Calculated properties

| Crystal | Symmetry | System | Functional | Remark | Formation energy [eV per atom] |
|---|---|---|---|---|---|
| Br₂LiRb | No. 71 | - | r²SCAN+D3(BJ) | - | -2.02 |
| Ag₄Al₃GaSe₈ | No. 1 | - | r²SCAN | - | -0.69 |
| AlIn₄Mg₂Sn₄Zn | No. 23 | - | GGA-PBEsol | - | -0.01 |
| Sc10Sb5As3Se2 | Pm | - | GGA-PBEsol | - | -1.25 |
| orthorhombic CuGeO₃ | - | - | TM | doubtful: it includes the strain energy of another functional's geometry | -1.24 |
| Nb₂PtS₄Se₂ | No. 12 | nanosheet, 1L | r²SCAN+D3(BJ) | - | -0.89 |
| Cd₂Hg₃Te₅ | No. 44 | - | BEEF-vdW | doubtful: it includes the strain energy of another functional's geometry | -0.18 |
| Pb3GeSi4C4Sn4 | C2 | - | r²SCAN | - | 0.55 |
| GeTaV | No. 62 | - | GGA-PBEsol | - | -0.46 |
| Se₈SiV₄ | No. 216 | - | GGA-PBEsol | - | -0.70 |
| Ru7Co | P-6m2 | - | MACE-MPA-0 (machine-learned potential) | - | 0.05 |
| AlGaIn₂S₃Se | - | nanosheet | PBEsol+D3 | doubtful: it includes the strain energy of another functional's geometry | -0.63 |
| ClFr₂H | No. 166 | - | GAM | doubtful: it includes the strain energy of another functional's geometry | -0.93 |
| Si5Ge3Sn2 | Cm | - | PET-OMAD-S (machine-learned potential) | - | 0.07 |
| A15 PdV₃ | No. 223 | - | SOGGA | - | -0.16 |
| Al3BN2P2 | P3m1 | - | vdW-DF-cx | doubtful: it includes the strain energy of another functional's geometry | -0.80 |